Computed values

Cs2AuSbBr6 (P4/mmm)
functional: PET-MAD-S 1.6 (machine-learned potential)
bulk elastic modulus: 22 GPa

Sn7C (P-43m), -4.5% biaxial strain in the (001) plane
functional: DFT (PBE)
lowest zone-centre optic mode frequency (negative when imaginary): 26.65 cm^-1